DFT results

Compound & Space group & Case & Theory & Remark & Isotropic component of the boron-11 hyperfine interaction [MHz] & Dipolar hyperfine coupling T of ¹¹B (A∥ = a_iso + 2T) [MHz] & ¹¹B quadrupolar coupling constant CQ [MHz] & Voronoi spin population of the atom [electrons] \\
\hline
cubic BN & F-43m & antisite B on the N sublattice (B_{N}), charge +1, spin 1/2, about Cs symmetry, nucleus: B with 4 N at 1.55 to 1.57 Å, 4.0 Å from the atom with the most spin, mean of 2 alike & DD-PBE0 on HSE06 geometries & the ground state is unsure & 6.70 & 1.80 & 0.31 & 0.012 \\